## F8Sb2Zn (C2/m, #12)
r2SCAN+rVV10 results
average volume per atom: 14 Å³ per atom

## La3SCl3 (Pm-3m)
r2SCAN meta-GGA results
reflectance difference between polarizations at 633 nm: 0 points

## Cr2Nb4Si5(001) surface (Ibam, #72)
r2SCAN meta-GGA results
E_surf: 2.0 J/m^2

## Ir2PY (I4_1/amd, #141)
GGA-PBEsol results
average volume per atom: 17 Å³ per atom